formula & space group & system & lab value & theory & remark & result \\
\hline
K2HOBr & P21/m & - & - & HISS+SOC & - & theoretical smallest valence-to-conduction band gap at the same k-point 5.749 eV \\
PtSSe & Cm & two-dimensional crystal, thickness 1 layer & - & HSE06+D3 & - & theoretical smallest valence-to-conduction band gap at the same k-point 2.203 eV \\
Cs2Cd2OSe2 & C2/m & (010) surface, 6.5 Å film & - & HISS+SOC & - & theoretical smallest valence-to-conduction band gap at the same k-point 2.869 eV \\
(110) Ga$_2$SiS surface & I$\bar{4}$2d & slab thickness = 5.9 Å & - & PBEsol+D3(BJ) & - & theoretical smallest valence-to-conduction band gap at the same k-point 0.242 eV \\
(100) GeSc$_2$Te$_4$ surface & I$\bar{4}$m2 & slab thickness = 5.8 Å & - & HSE06 & - & theoretical smallest valence-to-conduction band gap at the same k-point 1.663 eV \\
Pb7S2Se2Te3 & P-1 & - & - & PBEsol & doubtful: it relaxed to a cell whose proportions differ from the given one's by over 8% & theoretical smallest valence-to-conduction band gap at the same k-point 0.265 eV \\
(110) Pb$_2$Ti$_3$O$_8$ surface & C2/m & slab thickness = 5.3 Å & - & HISS & - & theoretical smallest valence-to-conduction band gap at the same k-point 4.940 eV \\
GaTeSiAs & P3m1 & two-dimensional crystal, number of layers: 4 & - & r2SCAN+D4 & doubtful & theoretical smallest valence-to-conduction band gap at the same k-point 0.316 eV \\
ordered In$_{0.25}$Ga$_{0.75}$Se & P2/m & two-dimensional crystal, number of layers: 2 & - & PBEsol+D3(BJ) & - & theoretical smallest valence-to-conduction band gap at the same k-point 1.466 eV \\
(110) CuSbS$_2$ surface & C2/c & slab thickness = 9.8 Å & bulk CuSbS2 (Pnma): smallest direct gap = 1.6 eV (300 K, optical absorption) & LDA & - & theoretical smallest valence-to-conduction band gap at the same k-point 0.304 eV \\
ZrPt$_4$S$_5$Se$_5$ & Cm & - & - & HSE06+D3(BJ) & - & theoretical smallest valence-to-conduction band gap at the same k-point 1.370 eV; reciprocal of the direction-averaged inverse hole effective mass 2.224 m_0 \\
(100) SrAu$_2$SiSe$_4$ surface & I222 & slab thickness = 9.8 Å & - & HISS & - & theoretical smallest valence-to-conduction band gap at the same k-point 2.773 eV \\
Ca$_2$MgO$_3$ & P$\bar{3}$m1 & - & - & HSE06 & - & theoretical smallest valence-to-conduction band gap at the same k-point 6.005 eV; reciprocal of the direction-averaged inverse hole effective mass 0.905 m_0 \\
H$_2$P$_2$ZrO$_6$ & P$\bar{3}$ & - & - & HISS & - & theoretical smallest valence-to-conduction band gap at the same k-point 7.235 eV; reciprocal of the direction-averaged inverse hole effective mass 2.300 m_0 \\
(11$\bar{2}$0) BaGaSnH surface & P3m1 & slab thickness = 9.0 Å & - & HSE06 & - & theoretical smallest valence-to-conduction band gap at the same k-point 0.879 eV \\
(11$\bar{2}$0) SrCoO$_6$At surface & P312 & slab thickness = 5.2 Å & - & HISS+SOC & - & theoretical smallest valence-to-conduction band gap at the same k-point 3.192 eV \\
Ti2Pd2AlSb & I-42d & - & - & PBEsol & - & theoretical smallest valence-to-conduction band gap at the same k-point 0.613 eV \\
(11$\bar{2}$0) CaAuSb surface & P6$_3$mc & slab thickness = 9.3 Å & - & PBEsol & doubtful: the gap is so narrow that the bands may be crossed or inverted & theoretical smallest valence-to-conduction band gap at the same k-point 0.100 eV \\
Mg2HgSe3 & Cc & (010) surface, 19.1 Å film & - & PBEsol & - & theoretical smallest valence-to-conduction band gap at the same k-point 1.476 eV \\
(001) CaMgS$_2$ surface & Cmcm & slab thickness = 13.7 Å & - & HISS & - & theoretical smallest valence-to-conduction band gap at the same k-point 4.775 eV \\
(100) Li$_2$TlAsS$_4$ surface & I$\bar{4}$2m & slab thickness = 6.6 Å & - & rev-vdW-DF2 & - & theoretical smallest valence-to-conduction band gap at the same k-point 1.945 eV \\
NbS$_2$F$_2$ & P$\bar{1}$ & - & - & HISS & - & theoretical smallest valence-to-conduction band gap at the same k-point 3.317 eV; reciprocal of the direction-averaged inverse hole effective mass 3.767 m_0 \\
(100) FrAuI$_2$Cl surface & I4/mmm & slab thickness = 8.1 Å & - & HSE06 & - & theoretical smallest valence-to-conduction band gap at the same k-point 2.029 eV \\
Sb3AsS6 & Pmc21 & sheet, 2 layers & - & HISS & - & theoretical smallest valence-to-conduction band gap at the same k-point 1.872 eV \\